First-principles data

We ran r2SCAN on r2SCAN+rVV10 geometries on a surface Zn atom (bonded to 3 O, and to N of the adsorbate; 1.5 Å below the adsorbate-free surface's top heavy atom) beside intact adsorbed Ti(NMe2)4 on bare amorphous InGaZnO4 (coverage 0.86 per nm²) (remark: one small patch, and a learned potential made the glass; at best metastable, as a reacted form is lower) and found that its Bader charge of Zn (ground state) is 1.26 e and its Bader charge of Zn (with the core hole, counting its charge) is 1.83 e.
When the reaction Si3H8* → SiH3SiHSiH3* + H* on Si-terminated CoSi2(111) precovered with 6.3 CH2CHCH2 per nm² (supercell area of 1.12 nm²) is calculated with rev-vdW-DF2 (remark: not checked against measurements; the surface itself rearranges; an adsorbed state may be short-lived; the search may have missed a lower arrangement of the layer), the reaction energy (each species adsorbed separately) is 1.19 eV.
We ran r2SCAN+rVV10 on one NH3 molecule in amorphous hydrogenated silicon with 10 at.% hydrogen content (simulated as H12Si108) (at rest in the deepest energy well of a single cell, centered 2.64 Å from the closest atom of the undisturbed matrix, with a closest H–H contact of 1.87 Å) (remark: a learned potential made the glass; bonds of the glass change; counted from a lower form of the glass) and found that its harmonic wavenumber of the guest with the glass held still (7th highest mode) is 770 cm-1, its harmonic wavenumber of the guest with the glass held still (8th highest mode) is 760 cm-1, its harmonic wavenumber of the guest with the glass held still (9th highest mode) is 410 cm-1, its harmonic wavenumber of the guest with the glass held still (10th highest mode) is 170 cm-1 and its harmonic wavenumber of the guest with the glass held still (11th highest mode) is 150 cm-1.
When Si incorporated on the Al sublattice paired with an O vacancy in α-aluminium oxide (charge -2, spin 1/2, about C1 symmetry, nucleus: O with 3 Al at 1.76 to 1.83 Å, 2.74 Å from the atom with the most spin) is calculated with HSE06, the net p spin on the atom (in its PAW sphere) is 0.034 electrons.
When the nitrogen-on-oxygen substitutional defect in amorphous indium-gallium-zinc oxide (In:Ga:Zn molar ratio of 3:1:1) is calculated with HISS (remark: a learned potential made the glass; not checked against measurements, and a related check on crystals missed; a single hole may be bound too weakly), the standard deviation over sites of the transition level (+1/0) is 0.35 eV, the standard deviation over sites of the transition level (0/-1) is 0.45 eV, the standard deviation over sites of the transition level above valence band (+1/0) is 0.33 eV and the standard deviation over sites of the transition level above valence band (0/-1) is 0.43 eV.
We ran r2SCAN ΔSCF on r2SCAN+rVV10 geometries on an O atom (in OH; bonded to H, and to Si of the surface; donating an H bond to O) of reacted H2O2 (split into 2 × OH (on Si)) on F/Si(100)-(2×1) (1 ML, one F per dimer atom) (adsorbed at an areal density of 0.85/nm²) (remark: not checked against measurements; other products may be lower) and found that its core-level O 1s binding-energy shift (relative to O bonded to H and O in gaseous H2O2) is -3.04 eV, its initial-state part of the O 1s shift (relative to O bonded to H and O in gaseous H2O2) is -0.27 eV and its final-state (screening) part of the O 1s shift (relative to O bonded to H and O in gaseous H2O2) is -2.77 eV.
We ran r2SCAN on an O atom (bonded to 3 Ga at 1.81 to 1.97 Å) in amorphous InGaO_x (In/Ga = 1/5) (quenched structure 1, no defects) (remark: such values missed their lab check; a learned potential made the glass) and found that its quadrupole coupling C_Q of ¹⁷O is 5.42 MHz and its field-gradient asymmetry η is 0.12.
When an O atom (bonded to 2 In and 1 Zn; 2.83 Å from the defect) at interstitial H (charge -1; as H on metal; nearest metals In at 2.0 Å, In at 2.0 Å, Zn at 2.8 Å, In at 2.9 Å and In at 3.8 Å) in amorphous InZnO_x (In/Zn = 1/1) is calculated with r2SCAN (remark: not checked against measurements; a learned potential made the glass; usually not the lowest form at this charge; without the cell's charged background, about 0.2 eV higher per unit of positive charge; with the core hole its sign may differ), the initial-state O 1s binding-energy shift (relative to its element's mean in the defect-free film) is -0.22 eV and the initial-state O 1s binding-energy shift (relative to the same atom without the defect) is -0.30 eV.
We ran RPBE//rev-vdW-DF2 on Ir(acac)3 adsorbed on Si-terminated IrSi(011) (axes b < a < c) (acac: acetylacetonate) (remark: the same calculation in rev-vdW-DF2 missed its lab check) and found that its adsorption energy (negative if bound) is 0.66 eV and its formation energy (against Ir(s), CH4(g), H2O(g) and H2(g)) is 20.88 eV.
We ran RPBE on r2SCAN+rVV10 geometries on one titanium atom on free-standing monolayer 1H-MoSe2 with oxygen in place of one selenium of the upper face (remark: not checked against measurements; from below, a trap on the path costs more to leave; assumes that the spin changes freely) and found that its barrier to pass through the sheet from where it lands (from above) is 1.23 eV and its barrier to pass through the sheet from where it lands (from below) is 0.42 eV.
We ran PBEsol on r2SCAN geometries on a neutral Ir vacancy in iridium dioxide (P42/mnm, #136) (remark: not checked against measurements) and found that its formation energy (against bulk Ir) is 2.99 eV.
We ran BEEF-vdW on rescaled rev-vdW-DF2 geometries on one carbon atom incorporated on the nickel sublattice of NiSi2 at 0.7 Å below the silicon-terminated (111) face (C does not stay on-site when relaxed) (remark: the same calculation in rev-vdW-DF2 missed its lab check on pure metals; reference state: a whole plane shifted sideways, so it may depend on the slab's size) and found that its segregation energy (from the like site 3.8 Å deep, negative if this site is favored) is -0.23 eV.